optB88-vdW run on Sn3S2Se4 (P3m1, trigonal) (remark: doubtful: it includes the strain energy of another functional's geometry) finished: formation energy = -0.38 eV/atom
r²SCAN+rVV10 run on SrGe2Br6 (C2/m, monoclinic) finished: formation energy = -1.35 eV/atom
r2SCAN run on In4GaAl3Sb8 (I-4m2) finished: formation energy = -0.24 eV/atom
SCAN run on Hf2ZrCN2 (I4/mmm, tetragonal) finished: formation energy = -1.72 eV/atom
PET-OMat-S (machine-learned potential) run on Hg2SSe (P-4m2, tetragonal) finished: formation energy = -0.15 eV/atom
HSE06 run on Zn2CdAl2 (I4/mmm) finished: formation energy = 0.11 eV/atom
HSE06 run on SrMgCu2Si2 (P-3m1, trigonal) finished: formation energy = -0.27 eV/atom
MS2 run on MgZrAuZn (F-43m, cubic) finished: formation energy = -0.47 eV/atom
PBEsol run on lanthanum aluminate (P6_3/mmc, hexagonal) finished: formation energy = -3.13 eV/atom [expt.: La2Al2O6 (R-3c): formation enthalpy = -3588 kJ/mol (298 K)]
LDA run on HfSSe (P3m1, trigonal) (remark: doubtful: it includes the strain energy of another functional's geometry) finished: formation energy = -1.50 eV/atom
PET-OMAD-S (machine-learned potential) run on In3AlP3Sb (R3m, rhombohedral) finished: formation energy = -0.20 eV/atom
LDA run on AgGaSn (Fmmm, orthorhombic) (remark: doubtful: it includes the strain energy of another functional's geometry) finished: formation energy = 0.05 eV/atom
MACE-MPA-0 (machine-learned potential) run on Mn3Ge (Fm-3m, cubic) finished: formation energy = -0.09 eV/atom
PBEsol run on In3Ge2Bi2 (C2/m, monoclinic) finished: formation energy = 0.12 eV/atom
TM run on Zr2Ta2Cu (I4/mmm) (remark: doubtful: it includes the strain energy of another functional's geometry) finished: formation energy = 0.00 eV/atom
LDA run on Ca2AlTaO6 (Fm-3m) (remark: doubtful: it includes the strain energy of another functional's geometry) finished: formation energy = -3.45 eV/atom
rSCAN run on cadmium stannate (C2/m, monoclinic) (remark: doubtful: it includes the strain energy of another functional's geometry) finished: formation energy = -1.50 eV/atom
PBEsol run on MgHg3O4 (I4/mmm, tetragonal) finished: formation energy = -0.82 eV/atom
LDA run on Ni2AuPb (P4/mmm, tetragonal) finished: formation energy = 0.11 eV/atom
r2SCAN run on MnCoAl (P4/nmm, tetragonal) finished: formation energy = -0.15 eV/atom
PBEsol run on LaPbS2Cl (P21/m) finished: formation energy = -1.56 eV/atom
AM05 run on IrNiGe (P4/nmm) finished: formation energy = -0.20 eV/atom
WC run on BaAl2Te4 (Cccm, orthorhombic) (remark: doubtful: it includes the strain energy of another functional's geometry) finished: formation energy = -0.90 eV/atom
LDA run on Pb2Sn2S3Te (Pmmm) finished: formation energy = -0.44 eV/atom
r2SCAN run on Ca2CoPtN (P4/mmm) finished: formation energy = -0.71 eV/atom
BEEF-vdW run on NiSn (Cmcm, orthorhombic) finished: formation energy = -0.16 eV/atom [expt.: NiSn (phase not stated): formation enthalpy = -62.7 kJ/mol (298 K)]
r2SCAN run on K3Na6AsP2 (Immm, orthorhombic) finished: formation energy = -0.44 eV/atom
r²SCAN+rVV10 run on Sc4SeTe5 (R-3m, rhombohedral) finished: formation energy = -1.48 eV/atom
r2SCAN run on SrCu2Al3 (P6/mmm, hexagonal) finished: formation energy = -0.32 eV/atom
r2SCAN run on V4Pd (Fmmm) finished: formation energy = -0.10 eV/atom
LDA run on LuZr3N4 (Pm-3m, cubic) finished: formation energy = -2.20 eV/atom
LDA run on KRb3Pd2H4 (Amm2, orthorhombic) (remark: doubtful: it includes the strain energy of another functional's geometry) finished: formation energy = -0.28 eV/atom